DFT results

(1-102) surface of α-Al2O3 with 6.6 HBr per nm² adsorbed on the clean surface, cell area 1.22 nm² by r2SCAN+rVV10 (remark: a rebuilt layer, which a real surface needn't reach) => shift of the vacuum level from the unmodified surface, relative to the potential deep in the slab 1.88 eV
α-quartz SiO2(10-10) with 7.6 vicinal silanols per nm², after adsorbing 6.1 HF per nm², 1.31 nm² cell by RPBE//r2SCAN+rVV10 => shift of the vacuum level from the unmodified surface, relative to the potential deep in the slab 0.20 eV
Ge(111) with one H on every top Ge atom after H→Cl exchange of 0.8 per nm², cell area 1.25 nm² by r2SCAN+rVV10 (remark: this method missed its lab check on level shifts) => shift of the vacuum level from the unmodified surface, relative to the potential deep in the slab 0.31 eV
4H-SiC(000-1), with one H on each top C atom, after adsorbing 2.0 HF per nm², 0.98 nm² cell by rev-vdW-DF2//r2SCAN+rVV10 (remark: a rebuilt layer, which a real surface needn't reach; on the hexagonally stacked one of this polytype's two terraces; r2SCAN+rVV10 missed its lab check on level shifts) => shift of the vacuum level from the unmodified surface, relative to the potential deep in the slab 0.98 eV
surface-hydroxylated m-ZrO2(001) having 7.5 bridging hydroxyls (OH) per nm² and then taking up 5.6 HF/nm², cell area 1.07 nm² by HSE06//r2SCAN+rVV10 (remark: a lower structure may exist; a rebuilt layer, which a real surface needn't reach) => shift of the vacuum level from the unmodified surface, relative to the potential deep in the slab -0.15 eV
Cu2O(111) slab with 2.4 HBr per nm² adsorbed on its originally bare surface, cell area 1.24 nm² by rev-vdW-DF2//r2SCAN+rVV10 (remark: a rebuilt layer, which a real surface needn't reach) => shift of the vacuum level from the unmodified surface, relative to the potential deep in the slab 0.32 eV
H-adsorbed bixbyite-phase In2O3(111) (surface density 6.8 H nm⁻², no preadsorbed species), cell area 1.78 nm² by rev-vdW-DF2//r2SCAN+rVV10 (remark: a rebuilt layer, which a real surface needn't reach; electrons probably enter the slab's conduction band, so it's sensitive to the cell and method) => shift of the vacuum level from the unmodified surface, relative to the potential deep in the slab -1.21 eV
GaN(10-10) slab with 2.0 HBr per nm² adsorbed on its originally bare surface, cell area 0.99 nm² by RPBE//r2SCAN+rVV10 => shift of the vacuum level from the unmodified surface, relative to the potential deep in the slab 0.77 eV
diamond(111), with one H on each top C atom, after adsorbing 1.1 O per nm², cell area 0.88 nm² by r2SCAN+rVV10 (remark: this method missed its lab check on level shifts) => shift of the vacuum level from the unmodified surface, relative to the potential deep in the slab 0.13 eV
pristine rutile SnO2(110) after substitution of 2 Br for each of 1.6 O/nm², cell area 1.29 nm² by RPBE//r2SCAN+rVV10 (remark: sensitive to the slab's thickness) => shift of the vacuum level from the unmodified surface, relative to the potential deep in the slab 0.15 eV
Cl/GaAs(110) with 8.9 Cl atoms nm⁻² adsorbed on the originally clean surface, cell area 1.35 nm² by rev-vdW-DF2//r2SCAN+rVV10 (remark: a rebuilt layer, which a real surface needn't reach; r2SCAN+rVV10 missed its lab check on level shifts) => shift of the vacuum level from the unmodified surface, relative to the potential deep in the slab 1.30 eV
Si(111):OH (1 ML OH on the top Si atoms) after substitution of 7.8 OH nm⁻² by Cl, cell area 1.15 nm² by HSE06//r2SCAN+rVV10 (remark: r2SCAN+rVV10 missed its lab check on level shifts) => shift of the vacuum level from the unmodified surface, relative to the potential deep in the slab 1.46 eV
amorphous Si2N2O with 1.7 NH2, 3.4 OH and 3.4 NH per nm², after adsorbing 0.8 HF per nm², 1.18 nm² cell by RPBE//r2SCAN+rVV10 (remark: a rebuilt layer, which a real surface needn't reach; one patch of a glass that a learned potential made; the starting surface has a lower form) => shift of the vacuum level from the unmodified surface, relative to the potential deep in the slab 0.12 eV
initially adsorbate-free β-Si3N4(0001) surface in a rearranged configuration, carrying adsorbed H at 4.0/nm², cell area 1.50 nm² by RPBE//r2SCAN+rVV10 => shift of the vacuum level from the unmodified surface, relative to the potential deep in the slab -0.95 eV
hexagonal La2O3(0001) with 7.5 HCl nm⁻² adsorbed on the initially clean surface, cell area 1.20 nm² by HSE06//r2SCAN+rVV10 (remark: a rebuilt layer, which a real surface needn't reach) => shift of the vacuum level from the unmodified surface, relative to the potential deep in the slab 0.70 eV
Cl/In0.5Ga0.5As(110) with 5.5 Cl atoms nm⁻² adsorbed on the originally clean surface, cell area 1.46 nm² by rev-vdW-DF2//r2SCAN+rVV10 (remark: a rebuilt layer, which a real surface needn't reach; r2SCAN+rVV10 missed its lab check on level shifts; the alloy is an ordered stand-in) => shift of the vacuum level from the unmodified surface, relative to the potential deep in the slab 1.59 eV